At the WC level, MgHgZn2Te3Se (Cm) (remark: doubtful: it includes the strain energy of another functional's geometry) shows an energy of mixing ΔE_mix (reference states: MgHgZn2Se4 and MgHgZn2Te4, both in space group I-42m) of 7.499 meV atom⁻¹.
According to DFT (LDA), MgHgZn2Te2Se2 (C2) (remark: doubtful: it includes the strain energy of another functional's geometry) has an energy of mixing ΔE_mix (reference states: MgHgZn2Se4 and MgHgZn2Te4, both in space group I-42m) of 7.657 meV atom⁻¹.